crystal & symmetry & system & functional & remark & result \\
\hline
gaseous Pt(MeCp)Me2(NH2) & - & name: amidodimethyl(methylcyclopentadienyl)platinum & PBE0-D3(BJ)//ωB97X-D3(BJ) & not checked against measurements & vertical ionization energy 7.78 eV; adiabatic ionization energy 6.69 eV; adiabatic electron affinity (the anion is rearranged) 0.99 eV; anion vertical detachment energy (the anion is rearranged) 2.80 eV \\
hafnium orthosilicate & I4$_{1}$/amd & Ni interstitial migration, path: the lowest for long-range travel along one line, charge 0 & PBEsol & not checked against measurements & lowest principal value of the saddle's elastic dipole less the ground state's orientation average (positive if it expands the crystal) -2.0 eV; middle principal value of the saddle's elastic dipole less the ground state's orientation average (positive if it expands the crystal) -1.2 eV; highest principal value of the saddle's elastic dipole less the ground state's orientation average (positive if it expands the crystal) 2.5 eV \\
the gas-phase dissociative ionization e⁻ + Mg(iPr)2 → Mg(iPr) + iPr⁺ + 2 e⁻ & - & - & r2SCAN-D4//ωB97X-D3(BJ) & not checked against measurements & thermochemical threshold energy at 0 K 9.15 eV \\
amorphous In-Ga oxide (In:Ga = 1:1) & - & O atom (bonded to 3 In and 1 Ga at 2.02 to 2.33 Å), defect-free, quenched sample 6 & r2SCAN with semicore states & such values missed their lab check; a learned potential made the glass & quadrupole coupling C_Q of ¹⁷O 2.06 MHz \\
P42/mnm bct ZnO (100) film, free-standing, 6 cation layers & - & 2 H$_{2}$O adsorbed per side per 36 Å², (2×1) surface unit cell, indices of the 5.5 × 5.5 × 3.3 Å bulk cell & r2SCAN+rVV10 & not checked against measurements; sensitive to the arrangement of H; the k-mesh can miss a band edge & ionisation energy (mean of both faces) 5.71 eV; electron affinity (mean of both faces) 4.24 eV; calculated band gap (counting any surface states) 1.48 eV \\
β-trisilicon tetranitride & P6$_{3}$/m & Ge-C pair (Ge$_{Si}$–C$_{Si}$), spin-polarized, total moment 1 μB at charge state +1 and 0 μB at charge state 0, not the lowest-energy structure but a metastable one at charge state 0 & HISS & - & mass-weighted displacement ΔQ between the charge states (+1/0) 4.05 amu^½ Å; largest displacement of an atom between the charge states (+1/0) 0.69 Å \\
the aqueous cleavage of the Mo-O bond of MoO2(OH)-OMoO2OH (a cluster model of MoO3) by acid hydrolysis with H3O⁺ & - & no further explicit waters, etchant at 1 mol/L, hydrolysis & PBE0-D3(BJ)/SMD//B3LYP-D4 & this method missed its lab check; rough, as its top isn't a saddle; the metal has fewer neighbors than in many solids, so may react far more easily than its film; the metal may hold too few waters; with so few waters the barrier may be far off; ωB97M-V's barriers on metals are below measured ones; forms with a further bridge, which can be much lower, were left out & Gibbs energy barrier at 25 °C (largest rise from the reactants or any minimum reached first) 50.1 kJ/mol; log10 of the Eyring rate per bond in s⁻¹ (25 °C, 1 mol/L of etchant) 4.0 \\
4H-SiC & P63mc & Al on Si's site next to C on Si's site, 4H polytype, charge -1, on the Si site with 4 C at 1.88 to 1.89 Å, atom: Al with 4 C at 1.97 to 2.01 Å, part of the defect & PBEsol ΔSCF on r2SCAN geometries & such values missed their lab check, which had only other elements & core-level Al 2p binding-energy shift (relative to Al on Si's site at charge -1) 0.00 eV \\
sapphire (aluminium oxide) & - & Y-C pair (Y$_{Al}$–C$_{O}$), charge +1, spin 1/2, about C1 symmetry, nucleus: Al with 5 O at 1.84 to 1.99 Å and 1 C at 1.98 Å, 1.98 Å from the atom with the most spin & PBEsol on HSE06 geometries & a lower, rearranged state exists; the isotropic part lacks core polarization & isotropic ²⁷Al hyperfine coupling a -29.3 MHz; axial ²⁷Al hyperfine coupling b (A∥ = a + 2b) 0.61 MHz \\
bilayer of GaSe-type Ga2SeTe (Se-Ga-Ga-Te from the bottom) on SnSe2 in AbC AccA stacking & - & registry given bottom first, anions in caps, strained to a shared lattice constant a & LDA & not checked against measurements; rough, as the gap is nearly or fully closed & valence band maximum relative to the vacuum above -5.007 eV; conduction band minimum relative to the vacuum above -4.980 eV \\
the aqueous oxidation of the Ga-Sb bond of Ga(OH)2(H2O)-SbH2 (a cluster model of GaSb) by Br2 & - & 3 further explicit waters, etchant at 1 mol/L, an alternative to the lowest path found, one-step oxidation & ωB97M-V/SMD//B3LYP-D4 & this method missed its lab check; the metal has fewer neighbors than in many solids, so may react far more easily than its film; the metal may hold too few waters; ωB97M-V's barriers on metals are below measured ones & Gibbs energy barrier at 25 °C (largest rise from the reactants or any minimum reached first) 33.8 kJ/mol \\
bilayer of GaSe-type GaInS2 (S-In-Ga-S from the bottom) on SnS2 sliding from AbC AbbA to AbC BccB stacking & - & registry given bottom first, anions in caps, strained to a shared lattice constant a & rev-vdW-DF2 & not checked against measurements; this method probably binds layers somewhat too strongly & interlayer binding energy (in AbC AbbA stacking) 16.45 meV/Å²; sliding barrier (out of AbC AbbA stacking) 17.00 meV per unit cell; sliding barrier per area (out of AbC AbbA stacking) 1.430 meV/Å²; sliding barrier (out of AbC BccB stacking) 15.45 meV per unit cell \\
additional S atom in a-Ru$_{50}$Ta$_{50}$ & - & no ZPVE, mean of per-cell values & r2SCAN & not checked against measurements; a learned potential made the glass & solution energy at the most stable site (per atom, from triplet S2 gas) -1.92 eV \\
polar orthorhombic (Pca21) HfO$_{2}$ with Se on 3.12% of the anion sites & - & no applied stress, Hf$_{32}$O$_{62}$Se$_{2}$ supercell, polarization reversed uniformly by way of the tetragonal phase & PBEsol & not checked against measurements; the tetragonal structure is distorted & switching barrier 100.9 meV per formula unit; energy of the reversed state relative to the start, with the dopants left in place 0.0 meV per formula unit; spontaneous polarization (half the charge switched along c) 61.3 μC/cm² \\
fluorinated m-HfO$_{2}$(001) with 7.6 bridging F/nm² & - & O atom (bonded to Ru; one of 3 alike) of intact adsorbed RuO4, surface coverage 0.95 nm⁻² & r2SCAN on r2SCAN+rVV10 geometries & one of several forms of this termination; the surface is metastable, as it has a lower form; less sure, as electrons probably drifted into a level that the hole pulls down & Bader charge of O (with the core hole, counting its charge) -0.35 e; adsorbate's gain of Bader electrons with the core hole (which overstates the charge transfer) 0.49 \\
GaN & P63mc & interstitial O at the threading edge (a-type) dislocation, Burgers vector 1/3⟨11-20⟩, line along [0001], glide plane (1-100), core structure: 8 ring, one defect per 10.4 Å of line & r2SCAN & not checked against measurements & transition level above the bulk valence band (+2/+1, in the bulk) 0.99 eV; transition level above the bulk valence band (+1/0, in the bulk) 1.01 eV; transition level above the bulk valence band (0/-2, in the bulk) 2.14 eV \\
polar o-Hf$_{0.5}$Zr$_{0.5}$O$_{2}$ with 18.8% of the cations replaced by Ho and 4.69% of the O sites left vacant as compensation & - & fully relaxed, single Hf$_{13}$Zr$_{13}$Ho$_{6}$O$_{61}$ SQS & HSE06 & not checked against measurements; the polar phase is strongly distorted; a more distorted form of the stress-free polar phase is lower & lattice constant a 5.248 Å; lattice constant b 5.132 Å; lattice constant c 5.143 Å \\
non-crystalline In$_{2}$O$_{3}$ & - & In atom (bonded to 5 O at 2.06 to 2.25 Å), defect-free quenched configuration #5 & r2SCAN with semicore states & such values missed their lab check, which had only other elements; a learned potential made the glass & quadrupole coupling C_Q of ¹¹⁵In 268 MHz \\
Ni$_{3}$Sn$_{4}$ & C2/m & (101) single crystal, in-plane transport perpendicular to [010], fully diffuse surface scattering (p = 0) & r2SCAN + a Boltzmann size-effect model & not checked against measurements; its bulk resistivity comes from a calculation that missed its lab check & square-wire resistivity at 295 K (5 nm wide) 54.3 μΩ cm; square-wire resistivity at 295 K (10 nm wide) 34.7 μΩ cm; square-wire resistivity at 295 K (20 nm wide) 24.8 μΩ cm \\
HfB2 & P6/mmm & O migration by the interstitial mechanism, in the fastest direction, along [001], under 1 bar each of H2O and H2, as if the solution stayed dilute and no compound formed & PBEsol + harmonic transition-state theory on rescaled r2SCAN geometries and vibrations & not checked against measurements & log10 of the permeability in atoms/(m s) (100 °C) -51.2; log10 of the permeability in atoms/(m s) (400 °C) -19.1; log10 of the permeability in atoms/(m s) (800 °C) -4.1 \\
otherwise Cl-passivated Si(001)-(2 × 1) surface & - & reaction F* + H* → HF(g) (recombinative desorption) at the two atoms of one dimer (Si-F and Si-H), in-plane supercell area of 2.36 nm² & HSE06-D3(BJ)//r2SCAN+rVV10 with a CCSD(T) cluster correction & r2SCAN+rVV10 missed its lab check on barriers; the saddle may be that of another motion & activation barrier 2.88 eV; reverse barrier (from the adsorbed products) 0.12 eV; overall barrier (largest rise from any state to a later one, desorption included) 3.12 eV \\
α-cristobalite SiO2(101) with 4.9 single silanols per nm² & - & band of the scissor of CH2 bonded to C and O (2 modes per cell) at the reacting site after the step O-HfCl3* + glycol → O-HfCl2(OCH2CH2OH)* + HCl (earlier: HfCl4 binds at O-H and loses Cl as HCl), 1.6 nm² cell & r2SCAN+rVV10 & not checked against measurements; the product may have lower forms & infrared intensity (per cell, field normal to the surface) 6.9 km/mol \\
amorphous Ga-Zn oxide (Ga:Zn = 5:1) & - & O atom (bonded to 3 Ga; 3.78 Å from the defect) at an O vacancy (charge 0; the missing O was bonded to 3 Ga; nearest metals Ga at 1.6 Å, Ga at 1.7 Å, Ga at 2.3 Å, Ga at 3.2 Å and Ga at 3.3 Å) & r2SCAN & such values missed their lab check; a learned potential made the glass; includes a lasting rearrangement of the glass & quadrupole coupling C_Q of ¹⁷O 6.03 MHz; field-gradient asymmetry η 0.29 \\
a layer of atomic O on the ferromagnetic Co(0001) surface & - & 4.2 O atoms/nm² & RPBE on rescaled rev-vdW-DF2 geometries & the same calculation in rev-vdW-DF2 missed its lab check on pure metals & mean adsorption energy per O atom (O taken from gaseous H2O minus H2, negative if exothermic) 0.07 eV \\